Simulation summary

* Zr5Ge3 (P63/mcm), Mn substitutional on Zr (8-fold site), 1 in 20: r2SCAN lattice parameter along the a axis 8.051 Å, unit cell dimension c 5.599 Å, ⟨dNN⟩ (dopant site, 8-fold coordination) 2.818 Å, relative change in mean atomic volume -1.078 %